Calculated properties

methylated amorphous SiO2 (a model of SiOCH), with 2.8 Si-CH3 and 1.4 OH per nm², RuO4 adsorbed on a full inhibitor layer of HCOOH (bound by HCOOH + OH* → CHO2* + H2O; 1.4 per nm²), 1.45 nm² cell / r²SCAN+rVV10 (remark: one patch of a glass that a learned potential made; the slab may have a lower form) / nearest-neighbor distance from the molecule's O to inhibitor C: 2.83 Å / h(Ru) of the precursor above the uppermost heavy atom of the unperturbed layer: -1.9 Å / sum of the Bader net atomic charges over the adsorbed molecule: -0.04 e